{"compound": "S substituting for Al at the Σ3 (111)[1-10] symmetric tilt grain boundary in NiAl with the CsCl structure", "system": "one solute atom per 0.57 nm²", "method": "PBEsol", "remark": "not checked against measurements", "min E_seg vs. substitutional solute in bulk NiAl (E_seg < 0: segregation favored) [eV]": -0.80}
{"compound": "amorphous WO3 with 4.1 OH per nm² (a model of tungsten's native oxide)", "system": "reaction Ru(dmbd)(CO)3 → Ru(dmbd)(CO)2* + CO (Ru(dmbd)(CO)3 = tricarbonyl(2,3-dimethylbutadiene)ruthenium), 1.46 nm² cell, gas at 10 Pa", "method": "transition-state theory on r²SCAN+rVV10", "remark": "this method missed its lab check on sticking probabilities; a lower path may exist; one patch of a glass that a learned potential made", "Arrhenius activation energy of the reaction from the adsorbed state at 250 °C [eV]": 1.58, "log10(A / s⁻¹) for the reaction from the adsorbed state at 250 °C": 13.5, "log10[k(250 °C)/s⁻¹] for the adsorbed precursor state reacting": -1.8, "lg(k_rev/s⁻¹), T = 250 °C": 11.3, "lg of the reactive collision probability at the surface at 250 °C": -13.0}
{"compound": "amorphous SiO2 with 4.1 OH/nm²", "system": "reaction O-H* + CoCp2 → O-Co(C5H5)* + CpH (CoCp2 = bis(cyclopentadienyl)cobalt) at a full inhibitor layer of (dimethylamino)trimethylsilane (bound by SiMe3(NMe2) + H* → SiC3H9* + C2H7N; 2.8 per nm²), less one molecule per cell,, 1.45 nm² cell", "method": "r²SCAN+rVV10", "remark": "one patch of a glass that a learned potential made; the slab has a lower form", "d(H–C) of the reacting pair at the TS [Å]": 1.39, "d(Co–O) of the reacting pair at the TS [Å]": 1.98, "d(O–H) of the reacting pair at the TS [Å]": 1.23, "shortest of 5 reacting Co–C distances in the TS geometry [Å]": 2.13, "longest of 5 reacting Co–C distances in the TS geometry [Å]": 3.33}
{"compound": "hcp Ru(0001) / one sheet of graphene / CsCl-type NiAl(110) junction", "system": "listed from the bottom up, matched at 15:18:8 surface cells, strained by up to 2.6%, each crystal's close-packed rows turned from the last one's by 18° then 19°, taking the sheet's zigzag rows", "method": "r²SCAN+rVV10", "remark": "an idealized interface; a lower structure may exist", "σ_Bader(Ru, bottom) [e/nm²]": 2.1, "net Bader charge per area of the graphene [e/nm²]": -2.1, "areal net Bader charge of the upper NiAl [e/nm²]": 0.0}
{"compound": "H-covered 4H-SiC(000-1) with bilayer steps, apart from the reacting sites", "system": "reaction SiH3CH3(g) → SiH2CH3* + H* (dissociative adsorption; SiH2CH3 goes to the C atom and H to the Si atom) at an atom of a step's edge and a top atom bonded to it (bare Si and bare C), 2.62 nm² cell", "method": "transition-state theory on rev-vdW-DF2//r²SCAN+rVV10", "remark": "r2SCAN+rVV10 missed its lab check on barriers", "log₁₀ of the rate of crossing the barrier from the gas, per free site, in s⁻¹, at p = 1 Torr and T = 1100 °C": 1.8, "log₁₀ of the rate of crossing the barrier from the gas, per free site, in s⁻¹, at p = 1 Torr and T = 1350 °C": 1.9, "log₁₀ of the rate of crossing the barrier from the gas, per free site, in s⁻¹, at p = 1 Torr and T = 1600 °C": 1.9, "log10 of the rate coefficient in s⁻¹ for crossing the barrier out of the adsorbed state at 1100 °C": 10.6}
{"compound": "reaction Pt(CH3)2(CO)2(g) + 2 SiH3Cl(g) → PtSi(s) + SiCl2(g) + 2 CO(g) + 3 H2(g) + 2 CH3(g)", "method": "ωB97M-V with measured sublimation enthalpies and rev-vdW-DF2's formation energy of the solid", "remark": "this method missed its lab check", "enthalpy of reaction at 298 K [eV]": 2.73}
{"compound": "monoclinic ZrO2", "space_group": "P21/c", "system": "Pd dopant on a Zr site, in its lowest form at each charge", "method": "DD-r²SCAN", "remark": "not checked against measurements", "(-2/-1) thermodynamic transition level above the valence band edge [eV]": 2.81, "pressure coefficient of the energy separation from the VBM up to the (-1/-2) level [meV/GPa]": 5, "pressure coefficient of the (-1/-2) transition level relative to the conduction band, as depth below the CBM [meV/GPa]": -3}
{"compound": "hydrogen–copper neutral-atom pair in isolation", "system": "lowest electronic state found, relative to the separate atoms", "method": "scalar-relativistic CCSD(T)", "remark": "not checked against measurements", "pair potential V(r) at r = 0.05 Å [eV]": 5742.2, "pair potential V(r) at r = 0.07 Å [eV]": 3616.2, "pair potential V(r) at r = 0.1 Å [eV]": 2130.0, "pair potential V(r) at r = 0.125 Å [eV]": 1496.1, "pair potential V(r) at r = 0.15 Å [eV]": 1101.7, "pair potential V(r) at r = 0.2 Å [eV]": 644.6}
{"compound": "wurtzite GaN", "space_group": "P63mc", "system": "Bi dopant on a Ga site, neutral, 1e20 defects/cm³", "method": "r²SCAN + T-matrix and Boltzmann transport", "remark": "this method missed its lab check", "average rate of phonon scattering by defects at 1 THz [ns⁻¹]": 0.76, "average rate of phonon scattering by defects at 1.5 THz [ns⁻¹]": 9.3, "average rate of phonon scattering by defects at 2 THz [ns⁻¹]": 230, "average rate of phonon scattering by defects at 3 THz [ns⁻¹]": 89, "average rate of phonon scattering by defects at 4 THz [ns⁻¹]": 56, "average rate of phonon scattering by defects at 6 THz [ns⁻¹]": 52}
{"compound": "gas-phase ligand exchange between Ni(CH2CHCH2)2 and Zn(C2H5)2 to form Ni(CH2CHCH2)(C2H5) and Zn(CH2CHCH2)(C2H5)", "method": "ωB97X-D3(BJ)", "internuclear separation of the reacting Ni–C bond in the first reactant [Å]": 1.97, "Mayer's bond order for the reacting nickel-carbon bond in the first-listed reactant": 1.75, "first reactant's Hirshfeld charge on nickel [e]": 0.10, "internuclear distance of the reacting Zn–C bond in the second reactant [Å]": 1.96, "Mayer bond order in reactant 2 of the Zn–C bond involved in the reaction": 0.97, "Hirshfeld partial charge on the Zn atom of the second reactant [e]": 0.48}
{"compound": "Ir", "space_group": "Fm-3m", "system": "Zn on Ir's site at the 1/2⟨110⟩ edge dislocation, Burgers vector 1/2⟨110⟩, line along ⟨112⟩, glide plane (111), one defect per 9.4 Å of line", "method": "RPBE on PBEsol geometries", "remark": "the same calculation in r2SCAN missed its lab check in other metals", "defect–dislocation binding energy, positive for attraction [eV]": 0.57}
{"compound": "low-density a-InGaZnO4 (ρ = 5.24 g/cm³)", "system": "O atom (of a hydroxyl; neighbours In at 2.14 Å (which has 5 O), In at 2.16 Å (5 O), Zn at 2.26 Å (5 O); H at 0.984 Å; 0.98 Å from the defect) at interstitial H (charge +1; as a hydroxyl; nearest metals In at 2.6 Å, Zn at 2.6 Å, Ga at 2.7 Å, In at 2.8 Å and Zn at 2.8 Å)", "method": "r²SCAN with a full core hole", "remark": "such values missed their lab check; a learned potential made the glass", "O K-edge XAS onset shift vs. the same atom in the defect-free structure [eV]": 2.48, "ΔE_centroid (O K-edge XAS, relative to the same atom without the defect) [eV]": 0.83}